Simulation summary

| crystal | space group | case | theory | remark | result |
|---|---|---|---|---|---|
| InGaZnO₄ | P2/m | Fᵢ-Hf(In) associate, with its cations ordered, on the In site with 6 O neighbours at a mean 2.19 Å, net spin 1 μB at charge +1 and 0 μB at charge 0, in a metastable form at charge +1 | DD-r²SCAN | from an extrapolated curve; such values missed their lab check | ΔE_rel at q = +1, initial geometry q = 0 1.05 eV |
| amorphous In-Zn oxide (In:Zn = 1:2) | - | O atom (bonded to 1 In and 3 Zn at 1.93 to 2.11 Å), defect-free, quenched sample 4 | r²SCAN | such values missed their lab check; a learned potential made the glass | ¹⁷O QCC (C_Q) 2.82 MHz; electric-field-gradient (EFG) asymmetry η 0.87 |
| a bilayer of PtSSe (Se-Pt-S from the bottom) on ZrS2 in AbC AbC stacking | - | sites lettered from the bottom, anions in capitals, strained to a common lattice | optB86b-vdW | not checked against measurements; sensitive to the choice of valence shells | vdW gap d_vdW (atomic plane to atomic plane) 2.900 Å |
| Ta(CH₃O)₃(NH)_ad + H_ad → Ta(CH₃O)₂(NH)_ad + CH₃OH_ad on TaN(101̄1) (ε phase, N-terminated) | - | - | r²SCAN+rVV10//rev-vdW-DF2 | the same calculation in rev-vdW-DF2 missed its lab check; a lower path, on which other bonds change too, may exist; only an estimate, as no saddle converged | activation energy relative to the separately adsorbed reactants 2.30 eV |
| monolayer of HfSe₂ atop a polar In₂Te₃ monolayer isostructural with α-In₂Se₃ | - | 2×2 on √3×√3 cells, rotated by 30°, the polar layer strained to fit, the polar layer's dipole towards HfSe2, which lies on its fourfold side | rev-vdW-DF2 with spin-orbit coupling | not checked against measurements; rough, as the gap is nearly or fully closed | valence band maximum relative to the vacuum above (at 0.13 of the way from Γ to K in the supercell's folded zone) -5.148 eV; layer 1 contribution to the VBM (layers counted from the bottom) 1 %; layer 2 contribution to the VBM (layers counted from the bottom) 99 %; conduction band edge Ec at the supercell Γ point with respect to the vacuum above the slab -5.188 eV; CBM weight on layer 1 from the bottom 0.00 %; CBM weight on layer 2 from the bottom 100 % |
| Cu₃Al | Pmmn | unsupported 0.64-nm-thick nanosheet with (010) faces, made, with the a axis shorter than b, 5 atomic layers, both faces Al/Cu-terminated, 300 K, current along [100] | RPBE on rescaled r²SCAN geometries | not checked against measurements | ballistic conductance per unit width at E − EF = -0.2 eV 8.97 G₀/nm; ballistic conductance per unit width at E − EF = -0.1 eV 9.47 G₀/nm; ballistic conductance per unit width at E − EF = +0.1 eV 8.69 G₀/nm; ballistic conductance per unit width at E − EF = +0.2 eV 8.13 G₀/nm |
| uncovered (110) face of molybdenum | - | band of the W-F stretch of F bonded to W (one mode per cell) at the reacting site before the step WF5* → WF4* + F* (earlier: WF6 dissociates at its bond to F), 1.1 nm² cell | rev-vdW-DF2 | not checked against measurements | IR intensity per cell from the dynamic dipole normal to the surface 110 km/mol |
| a free-standing (011) film of 4 cation layers cut from polar orthorhombic (Pca21) HfO2 | - | polar axis c, with 3 H2O taken up on each face and 1 × (H⁺ taken off on the positive face and H⁺ added on the negative face) per 37 Å² cell | HSE06 on r²SCAN+rVV10 geometries | not checked against measurements; the bare film is only metastable; some molecules are loosely bound and turn easily; sensitive to the arrangement of H | ionisation energy minus that of the adsorbate-free film (taken from the bulk valence band edge, mean of both sides) 0.09 eV |
| corundum (Al₂O₃) | - | La(Al)-Ca(Al) associate, in its lowest form at each charge | DD-r²SCAN | not checked against measurements | relaxation volume ΔV_rel of the 0 charge state 28.4 Å^3 |
| Cl diffusion along the coincidence-site-lattice interface between Rh(111) and Al-terminated α-Al₂O₃(0001) | - | matched at 3:1 surface cells, rotated by 30°, Al2O3 strained by -2.2% and -2.2% | r²SCAN | this method missed its lab check; an idealized interface; the cell's two interfaces act on each other across the thin layer | Em of the substitutional Cl–Rh vacancy pair along [1̄01] 2.15 eV; Em of the substitutional Cl–Rh vacancy pair along [12̄1] 2.15 eV |
| Nb | Im-3m | interstitial F, under 1 bar of F2, if no compound forms | r²SCAN+rVV10 on rescaled r²SCAN geometries | not checked against measurements; beyond the dilute limit, so only a formal value | common logarithm of the equilibrium F-to-host atom ratio in solid solution at 100 °C 28.5; common logarithm of the equilibrium F-to-host atom ratio in solid solution at 400 °C 14.2; common logarithm of the equilibrium F-to-host atom ratio in solid solution at 800 °C 7.7 |
| SrMoO₃(001)/PbTiO₃(001)/SrRuO₃(001) stack, listed top to bottom, with both electrodes SrO-terminated and tetragonal P4mm PbTiO₃, short-circuited | - | 17 cation planes thick, ending in TiO2, cubic perovskite SrRuO3 and cubic perovskite SrMoO3 strained to fit the film, abrupt single-domain model, polarized away from the top interface | spin-polarized r²SCAN+rVV10 on geometries relaxed without spin | the same calculation in HSE06 missed its lab check; carriers spilled into the film in r2SCAN+rVV10, so barriers and fields reflect a pinned band edge, not the interface | electron injection barrier at the electrode from which the polarization points away 0.86 eV; electron Schottky barrier height with polarization pointing toward the interface -0.41 eV; hole SBH at the interface on the tail side of the polarization vector 1.12 eV; hole Schottky barrier height with polarization pointing toward the interface 2.39 eV |
| amorphous Ga-Zn oxide (Ga:Zn = 1:5) | - | O atom (bonded to 4 Zn; 3.61 Å from the defect) at an O vacancy holding one H (charge -1; as H on metal; the missing O was bonded to 2 Ga and 1 Zn; nearest metals Ga at 1.4 Å, Ga at 1.6 Å, Zn at 1.7 Å, Zn at 3.2 Å and Zn at 3.3 Å) | LAK on r²SCAN geometries | such values missed their lab check; a learned potential made the glass; it may ionize in a larger cell; metals trap two of the electrons, and in HSE06 such forms are almost never as stable as charge +1 | ¹⁷O QCC (C_Q) 4.24 MHz |
| dissociative electron capture by gaseous ZrCl₄(AsH₃) to give ZrCl₃(AsH₃)⁻ and atomic chlorine | - | - | CCSD(T)//ωB97X-D3(BJ) | not checked against measurements | thermochemical threshold Eth(0 K) 3.46 eV |
| antipolar o-ZrO₂ (Pbca) with 12.5% of cation sites occupied by Al and 6.25% by Mo | - | stress-free, one quasi-random Zr26Al4Mo2O64 cell | PBEsol | not checked against measurements | shortest pseudocubic lattice parameter 4.978 Å; intermediate axis length of the pseudocubic unit cell 5.026 Å; largest of the three pseudocubic cell lengths 5.195 Å |
| decomposition of chemisorbed or physisorbed Hf(NH)F₃ to surface-bound Hf(NH)F₂ and F on Hf/N-terminated HfN(100) | - | - | harmonic transition-state theory on rev-vdW-DF2 | this method missed its lab check on barriers | log10(kf/s⁻¹) at 200 °C -0.9; log10(kf/s⁻¹) at 300 °C 1.6; log10(kf/s⁻¹) at 400 °C 3.4; log10 of the site-normalized backward rate constant in s⁻¹ at unit coverages, 300 °C 6.5 |